Ga₅AlP₆ in P3m1 (-1% [11̄00] uniaxial strain) was studied in PBEsol, where its harmonic mean of the directional hole effective masses equals 0.264 m_0.